With r2SCAN meta-GGA, we obtain for a Ga atom (bonded to 4 O; 3.53 Å from the defect) at an O vacancy holding one H (charge -1; as H on metal; the missing O was bonded to 2 In and 2 Zn; nearest metals In at 1.5 Å, In at 2.1 Å, Zn at 2.5 Å, Zn at 2.6 Å and Ga at 3.9 Å) in InGaZnO$_4$ in a low-density amorphous state at 5.24 g/cm³ (remark: not checked against measurements; a learned potential made the glass; metals trap two of the electrons, and in HSE06 such forms are almost never as stable as charge +1; without the cell's charged background, about 0.2 eV higher per unit of positive charge; with the core hole its sign may differ) a Ga 1s binding energy shift without final-state effects, relative to the Ga average in the defect-free film of -0.59 eV and a Ga 1s binding energy shift in the initial-state approximation, relative to the same atom without the defect of -0.04 eV.